Simulation summary

* Ba3Hf2O7 (I4/mmm): r²SCAN electronic permittivity 4.16, lowest optical vibration at Γ 64 cm⁻¹, highest vibration at Γ, with the longitudinal shift 685 cm⁻¹, mean frequency of the polar vibrations 150 cm⁻¹, least principal static permittivity 21.6
* Bi2FeGaO6 (P1): HSE06, on the structure from r²SCAN+U electronic permittivity 5.14
* Mg2CoNb2O8 (C2/c): HSE06, on the structure from r²SCAN+U electronic permittivity 4.14
* Al2Ge2O7 (C2/c): r²SCAN0 electronic permittivity 2.77, lowest optical vibration at Γ 107 cm⁻¹, highest vibration at Γ, with the longitudinal shift 1075 cm⁻¹
* Ni2Mo3O8 (P6_3mc): HSE06, on the structure from r²SCAN+U electronic permittivity 5.92
* orthorhombic chromium vanadate: HSE06, on the structure from r²SCAN electronic permittivity 4.64
* BaW2O6 (C2/m): r²SCANh electronic permittivity 4.40, lowest optical vibration at Γ 84 cm⁻¹, highest vibration at Γ, with the longitudinal shift 815 cm⁻¹
* K2Cu3Ge5O14 (P-1): HSE06, on the structure from r²SCAN+U electronic permittivity 3.09
* Bi2CdO4 (I4_1/amd): HSE electronic permittivity 4.22, lowest optical vibration at Γ 21 cm⁻¹, highest vibration at Γ, with the longitudinal shift 694 cm⁻¹
* chalcopyrite CuGaTe2 (I-42d): r²SCAN electronic permittivity 11.69, lowest optical vibration at Γ 60 cm⁻¹, highest vibration at Γ, with the longitudinal shift 215 cm⁻¹, mean frequency of the polar vibrations 171 cm⁻¹; vs expt.: electronic permittivity 8 (chalcopyrite, from refractive index squared)
* ZnInAlSe4 (I-4): r²SCAN electronic permittivity 6.16, lowest optical vibration at Γ 74 cm⁻¹, highest vibration at Γ, with the longitudinal shift 380 cm⁻¹, mean frequency of the polar vibrations 136 cm⁻¹
* SrZn2O3 (Pmn2_1): r²SCAN electronic permittivity 3.96, lowest optical vibration at Γ 69 cm⁻¹, highest vibration at Γ, with the longitudinal shift 621 cm⁻¹, mean frequency of the polar vibrations 239 cm⁻¹, least principal static permittivity 9.47
* BaSr2O3 (P-3m1): PBE0 electronic permittivity 3.48, lowest optical vibration at Γ 66 cm⁻¹, highest vibration at Γ, with the longitudinal shift 454 cm⁻¹
* PaSbO5 (C2/c): HSE electronic permittivity 3.98, lowest optical vibration at Γ 101 cm⁻¹, highest vibration at Γ, with the longitudinal shift 932 cm⁻¹
* silver aluminum telluride (AgAlTe2) (I-42d): HSE electronic permittivity 7.12, lowest optical vibration at Γ 34 cm⁻¹, highest vibration at Γ, with the longitudinal shift 334 cm⁻¹
* Sr5V3O13 (P6_3/m): HSE06, on the structure from r²SCAN electronic permittivity 3.13
* CdAlSbTe (Pmn2_1): HSEsol electronic permittivity 8.57, lowest optical vibration at Γ 36 cm⁻¹, highest vibration at Γ, with the longitudinal shift 336 cm⁻¹
* Zn2SnSe4 (I-42m): r²SCAN electronic permittivity 6.97, lowest optical vibration at Γ 73 cm⁻¹, highest vibration at Γ, with the longitudinal shift 248 cm⁻¹, mean frequency of the polar vibrations 155 cm⁻¹
* Gd4Mo4O11 (Pbam): PBEsol+U, on the structure from r²SCAN+U electronic permittivity 6.42
* ZrMoO5 (Pnma): r²SCANh electronic permittivity 3.72, lowest optical vibration at Γ 40 cm⁻¹
* SmTmO3 (Pnma): PBE0 electronic permittivity 3.93, lowest optical vibration at Γ 50 cm⁻¹, highest vibration at Γ, with the longitudinal shift 652 cm⁻¹
* wolframite-type MgWO4 (P2/c): r²SCAN+U electronic permittivity 4.06, lowest optical vibration 101 cm⁻¹, highest vibration at Γ, with the longitudinal shift 924 cm⁻¹, largest principal refractive index 2.13, largest principal Born charge of W 7.31 e
* Ca4Ta2O9 (P-3c1): HSE electronic permittivity 3.44, lowest optical vibration at Γ 65 cm⁻¹, highest vibration at Γ, with the longitudinal shift 787 cm⁻¹
* zincblende beryllium oxide: r²SCAN electronic permittivity 2.96, lowest optical vibration at Γ 722 cm⁻¹, highest vibration at Γ, with the longitudinal shift 1103 cm⁻¹; vs expt.: BeO (P63mc): electronic permittivity 3 (optical dielectric constant)
* Tb4O4S3 (Amm2): r²SCANh electronic permittivity 5.24, lowest optical vibration at Γ 90 cm⁻¹, highest vibration at Γ, with the longitudinal shift 570 cm⁻¹
* Cu2CoSiO5 (C2/m): HSE06, on the structure from r²SCAN+U electronic permittivity 3.59
* Sr4Zr3O10 (Fmm2): r²SCAN electronic permittivity 4.04, lowest optical vibration at Γ -25 cm⁻¹, highest vibration at Γ, with the longitudinal shift 756 cm⁻¹
* MgZnSi2P4 (I-4): HSEsol electronic permittivity 8.30, lowest optical vibration at Γ 110 cm⁻¹, highest vibration at Γ, with the longitudinal shift 531 cm⁻¹
* SrCa2(PO4)2 (R-3): HSE electronic permittivity 2.88, lowest optical vibration at Γ 85 cm⁻¹, highest vibration at Γ, with the longitudinal shift 1176 cm⁻¹
* Mg3Si9B36C (R3m): r²SCAN electronic permittivity 9.01, lowest optical vibration at Γ 65 cm⁻¹, highest vibration at Γ, with the longitudinal shift 1092 cm⁻¹, mean frequency of the polar vibrations 88 cm⁻¹
* MgFeGaO4 (Imma): HSE06, on the structure from r²SCAN electronic permittivity 3.80
* Na3Sr2TaO6 (C2/m): PBE0 electronic permittivity 3.11, lowest optical vibration at Γ 87 cm⁻¹, highest vibration at Γ, with the longitudinal shift 677 cm⁻¹